When a parallel heterobilayer of MgBr2 on GaSe with AbbA CaB stacking (sites labeled bottom to top, uppercase for anions and lowercase for cations, strained to the same lattice parameter) is calculated with HSE06-D3(BJ) on r2SCAN+rVV10 geometries (remark: not checked against measurements; sensitive to the layer spacing, which this method didn't relax), the energy measured from the AbbA BcA stacking sequence is 0.06 meV per unit cell.
When a bilayer of SnSSe (S-Sn-Se from the bottom) on GaSe midway between AbbA BcA and AbbA CaB stacking (sites labeled bottom to top, uppercase for anions and lowercase for cations, strained to the same lattice parameter) is calculated with HSE06-D3(BJ) on r2SCAN+rVV10 geometries (remark: not checked against measurements; sensitive to the layer spacing, which this method didn't relax), the energy measured from the AbbA BcA stacking sequence is 28.03 meV per unit cell.